Simulation summary

HSE06 hybrid DFT gives Mg on Zn's site next to Zn on Ga's site in InGaZnO4 [P2/m] (Ga and Zn ordered in rows, charge 0, spin 1/2, about C1 symmetry, nucleus: O with 1 Ga at 1.94 Å, 1 Mg at 2.04 Å and 1 Zn at 2.08 Å, with the most spin) a ¹⁷O A$_{iso}$ of -51.2 MHz, an anisotropic ¹⁷O hyperfine coupling constant b (A∥ = a + 2b) of -120 MHz, a nuclear quadrupole coupling constant of ¹⁷O of -12.7 MHz, a nuclear quadrupole coupling asymmetry η of 0.28, a site spin magnetisation (Voronoi-cell integration) of 0.782 electrons and a s-projected spin magnetization within the atom's PAW sphere of 0.012 electrons.